Simulation summary

- As1 Cr1 In1 O6 (P312): MACE-MPA-0 (machine-learned potential) (remark: doubtful: the cell and its end members may not have kept one structure) In2CrO6–As2CrO6 mixing energy (P-31m endmembers as reference) -36.67 meV atom⁻¹
- B4 Co1 Mn1 (Pmm2): LDA (remark: doubtful: it includes the strain energy of another functional's geometry) E_f -0.3 eV atom⁻¹
- body-centered cubic Sr: PBE DOS within ~0.4 eV of EF 1.352 states/eV per atom, Hill shear modulus 6.22 GPa, VRH-averaged elastic modulus E 15.90 GPa, elastic stiffness c11 13.98 GPa, elastic stiffness c12 10.96 GPa, elastic stiffness c44 14.29 GPa [observed: Sr (Fm-3m): shear modulus = 6.03 GPa, Young's modulus = 15.69 GPa (polycrystal, 298 K)]
- (010)-oriented Nb2 O5 surface (Pmmn), 19.3-Å-thick slab: PBEsol mean nearest-neighbour (NN) spacing 1.864 Å, film thickness measured between the outermost atomic centers 17.41 Å, shortest interatomic contact 1.791 Å
- Li3AgBe4P4 (I4mm), neutral Be-on-P antisite (site 3 of 3), 24-atom cell: PBE average outward movement of the atoms coordinating the defect site 0.005 Å, maximum displacement of a host atom from its unrelaxed position 0.535 Å
- C2 Hf3 N2 Zr1 (I4/mmm): r2SCAN DOS within ~0.4 eV of EF 0.219 states/eV per atom
- Al4 As3 B4 N4 P1 (P-6m2): PBE+D3(BJ) crystallographic density Dx 3.259 g/cm^3, mean nearest-neighbour (NN) spacing 1.852 Å, lattice parameter a 6.461 Å, lattice parameter c 6.525 Å, mean nearest-neighbour (NN) distance of arsenic for a coordination number of 3 1.886 Å, mean nearest-neighbour (NN) distance of phosphorus for a coordination number of 3 1.805 Å
- Al3 In3 N8 Y2 (Cmm2): PET-OMAD-S (machine-learned potential) E_f -0.9 eV atom⁻¹